Computed values

ordered Ga0.125Al0.875N (space group Cm), Pt substituting for Al (Pt_Al), an ordered alloy, on the 2a site with 4 N neighbours at a mean 1.90 Å by hybrid DFT (HSE06) => nearest-neighbour distance dNN of Pt (neighbour: N), charge -1 2.10 Å, distance of the Pt atom from the lattice site, charge -1 0.28 Å, nearest-neighbour distance dNN of Pt (neighbour: N), charge -2 2.09 Å, distance of the Pt atom from the lattice site, charge -2 0.43 Å, nearest-neighbour distance dNN of Pt (neighbour: N), charge -3 2.10 Å, distance of the Pt atom from the lattice site, charge -3 0.56 Å
α-Si3N4, Pt substituting for Si (Pt_Si), on the 6c site with 4 N neighbours at a mean 1.74 Å by hybrid DFT (HSE06) => nearest-neighbour distance dNN of Pt (neighbour: N), charge -4 2.04 Å, distance of the Pt atom from the lattice site, charge -4 0.78 Å
Si2ON2 (space group Cmc21), Pt substituting for Si (Pt_Si) by DFT (r2SCAN) => nearest-neighbour distance dNN of Pt (neighbour: N), charge -1 1.99 Å, distance of the Pt atom from the lattice site, charge -1 0.45 Å, nearest-neighbour distance dNN of Pt (neighbour: N), charge -3 2.04 Å, distance of the Pt atom from the lattice site, charge -3 0.73 Å, nearest-neighbour distance dNN of Pt (neighbour: O), charge -4 2.06 Å, distance of the Pt atom from the lattice site, charge -4 0.83 Å
wurtzite GaN (space group P63mc), Pt substituting for Ga (Pt_Ga) by DFT (r2SCAN) => nearest-neighbour distance dNN of Pt (neighbour: N), charge 0 2.10 Å, distance of the Pt atom from the lattice site, charge 0 0.03 Å, nearest-neighbour distance dNN of Pt (neighbour: N), charge -1 2.07 Å, distance of the Pt atom from the lattice site, charge -1 0.36 Å, nearest-neighbour distance dNN of Pt (neighbour: N), charge -2 2.06 Å, distance of the Pt atom from the lattice site, charge -2 0.56 Å